1. IrCu2Zn5 (#139): r²SCAN resistivity times mean free path along worst axis 17.9 ×10⁻¹⁶ Ω m²
2. La8Co3Pt2 (#12): r²SCAN resistivity times mean free path along worst axis 48.5 ×10⁻¹⁶ Ω m²